DFT results

| compound | case | method | maximum force holding the departing fragment back [eV/Å] | elevation gain of the outgoing fragment where the pull-back force peaks [angstrom] |
|---|---|---|---|---|
| 2×1 reconstructed Si$_{0.5}$Ge$_{0.5}$(100) surface, each dimer atom bearing one H, with O added at a density of 6.5 per square nanometre | recoil ejection of SiH from the surface, SiH launched outward along the surface normal with 19.42 eV, all its atoms at one velocity, 3 Si-O surface bonds, Si 1.21 Å below the highest atom, 1.22 nm² cell at 0 K, single run, the outgoing fragment being the kicked atoms with any ligands still hanging on, minus any that broke away | r2SCAN molecular dynamics | 10.72 | 1.09 |
| reconstructed m-HfO$_2$(001) (initially bare) with 0.9 per nm² of O→2 Br substitutions | recoil ejection of HfBr from the surface, E$_{kick}$ = 20.49 eV away from the surface along its normal, on HfBr as a whole incl. bridging ligands, single run, 5 Hf-O and 2 Br-Hf anchoring bonds, Hf 1.92 Å below the topmost atom, 1.06 nm² cell, 0 K, fragment tracked as kicked atoms with attached ligands, dissociated ones removed | r2SCAN molecular dynamics | 6.68 | 2.65 |